{"formula": "the reaction cyclo[C(CH2)CHCHCHCHCH]* + O* → cyclo[C(CH)CHCHCHCHCH]* + OH* on Mo(110)", "xc": "harmonic transition-state theory on optB88-vdW//rev-vdW-DF2", "remark": "the same calculation in rev-vdW-DF2 missed its lab check on barriers", "log10(k_f/s⁻¹) at 200 °C, per site at unit coverages": -2.8, "log10(k_f/s⁻¹) at 300 °C, per site at unit coverages": -0.1, "log10(k_f/s⁻¹) at 400 °C, per site at unit coverages": 1.8, "common logarithm of the rate constant of the back reaction in s⁻¹ per site, at 300 °C and unit coverages": 8.9}
{"formula": "reaction Ru(Me-amd)2* → Ru(CH3NC(CH3)NCH2)(Me-amd)* + H* on Ru(10-11)", "case": "Me-amd: N,N'-dimethylacetamidinate", "xc": "harmonic transition-state theory on rev-vdW-DF2", "remark": "this method missed its lab check on barriers", "log10 of the rate constant of the forward reaction in s⁻¹ at 200 °C": 7.2, "log10 of the rate constant of the forward reaction in s⁻¹ at 300 °C": 8.2, "log10 of the rate constant of the forward reaction in s⁻¹ at 400 °C": 9.0, "common logarithm of the rate constant of the back reaction in s⁻¹ per site, at 300 °C and unit coverages": 3.9}